[r2SCAN+U] CaNiMoO₄(O₂) [P1̄, #2]: E_form = -2.0 eV per atom
[r2SCAN+rVV10] Y₂GeTe₄ [P1, #1]: E_form = -1.2 eV per atom
[r²SCAN] Mn₂Ir(010) surface [Cmcm, #63]: E_vac − EF = 4.4 eV
[r2SCAN+U] MnFe₃In₄O₁₂ [P6₃/mmc, #194]: E_form = -1.9 eV per atom
[r²SCAN] KTiTe₂ [P2/c, #13] (remark: the magnetic order is undecided): net spin moment = 0.2 Bohr magnetons per atom
[r2SCAN+rVV10] HgReCl₆(011̄2) surface [R3̄, #148]: ionization energy = 6.9 eV
[r²SCAN] TiMo₂Ga [Fm3̄m, #225]: computed band gap Eg = 0.0 eV
[r²SCAN] La₂Ge₂VN₅ [Amm2, #38]: mean atomic volume = 15 A^3/atom
[r²SCAN] Co₃Au [Pmmn, #59]: largest atomic magnetic moment = 2.04 Bohr magnetons, saturation magnetization = 1.34 T, abs(P(EF)) = 57 %, energy gain of the FM state over the most stable alternative spin configuration = 69 meV per magnetic atom
[HSE] KBiTc₂O₆ [Pmn2₁, #31]: computed Eg (direct) = 2.58 eV
[r²SCAN] MnRu₃As₈ [P2/m, #10]: shear modulus μ = 98 GPa, E = 238 GPa
[r2SCAN+rVV10] NbTeF₂ [P6/mmm, #191]: net spin moment = 0.0 Bohr magnetons per atom